At the WC level, LaPt4Ni [#191] shows a density of states within about 0.4 eV of the Fermi level of 0.769 states/eV per atom.
At the DFT (LDA) level, a (010)-oriented surface of cadmium metastannate (CdSnO3) [#11] (6.5 Å thick layer) shows an electron affinity of 5.34 eV.
According to DFT-r2SCAN, the (001) surface of In8GaBi2 [Immm] (8.1 Å film) has a density of states within about 0.2 eV of the Fermi level of 0.548 states/eV per atom.
At the SevenNet-l3i5+D3(BJ) (machine-learned potential) level, Cd8O2Se5S [#1] shows a volume of 24.6 Å³/atom.
At the PET-OMAD-S (machine-learned potential) level, InGaAl2P2Sb2 [#8] shows a shear modulus (Hill average) of 28.92 GPa, a Young's modulus (Hill average) of 74.59 GPa, a highest zone-centre vibration of the computed cell of 370.9 cm⁻¹, an energy of mixing from GaAlPSb and InAlPSb in the Cm structure of 20.11 meV/atom, a Poisson's ratio (Hill average) of 0.289 and a Vickers hardness (empirical estimate) of 4.367 GPa.
At the r2SCAN-L level, a neutral copper vacancy defect (next to 3 Al and 9 Cu) in PtCu3Al [#160] (35-site supercell, all Δμ = 0 relative to the elemental phases) (remark: doubtful: it includes the strain energy of another functional's geometry) shows a defect formation energy of 1.05 eV.
At the rVV10 level, a silicon dopant on a bismuth site in GeBiTe3 [#11] (x_Si = 25%) shows a density of states within about 0.4 eV of the Fermi level of 0.628 states/eV per atom.
According to vdW-DF2, In3Al5N6P2 [P3m1] has a density of states within about 0.4 eV of the Fermi level of 0.060 states/eV per atom.
At the r2SCAN+D3(BJ) level, ordered HfS1.75Te0.25 [#6] shows a lattice constant a of 6.348 Å, a lattice constant b of 3.665 Å and a lattice constant c of 12.20 Å.
According to DFT-HSE06, the (001) surface of CaSe2O5 [C2/c] (13.4 Å film) has an electron affinity of 2.39 eV.
According to DFT-HSE06, KLi2VO4 [#121] has a volume of 12.6 Å³/atom.
At the DFT-HSE06 level, Ti2NbIn(001) surface [#63] (9.4 Å thick layer) shows a theoretical band gap of 0.00 eV.